First-principles data

| crystal | symmetry | system | theory | remark | result |
|---|---|---|---|---|---|
| gaseous Hf(CF3)Cl3 | - | - | PBE0-D3(BJ) | - | molecular dipole moment 2.04 D; HOMO level -9.05 eV; calculated ΔE_HOMO-LUMO 6.44 eV; E_ZPVE 43.0 kJ/mol; S° at T = 298 K 441 J/(mol K); strongest infrared absorption peak, harmonic wavenumber 1081 cm⁻¹ |
| rhombohedral Sb₂Te₃ | R3̄m | P_Te center, 6c site, 3-fold coordinated by antimony, average site–Sb distance 3.00 Å | DD-RSH-CAM + a hydrogenic model with r2SCAN's band mass | an unsure finite-size correction; spin-orbit coupling matters here, and is left out; this method missed its lab check | (0/-1) CTL above the VBM 0.00 eV; (0/-1) CTL below the CBM 0.28 eV |
| interstitial H at the Σ7 (321)[-111] symmetric tilt grain boundary in CsCl-type RuAl | - | one solute atom per 1.00 nm² | DFT (r2SCAN) | not checked against measurements; the host has moments that may be an artifact | Rice-Wang strengthening energy per solute atom (positive = strengthening, negative = embrittling), solute left at its as-cleaved site -0.61 eV; change in ideal work of separation per area, solute remaining where cleavage leaves it -0.10 J/m2; free-surface segregation energy from an interstitial site in bulk RuAl (negative if bound), solute left where the cleavage finds it -1.05 eV |
| reaction Ni(CH2CHCH2)(Cp)* → Ni(CH2CHCH2)* + (Cp)* on Ni/Si-terminated NiSi(111) | - | - | r2SCAN+rVV10//rev-vdW-DF2 | the same calculation in rev-vdW-DF2 missed its lab check; DFT didn't follow the whole path | forward activation barrier from the adsorbed reactant 0.40 eV; ETS relative to the gas-phase reactant -1.75 eV |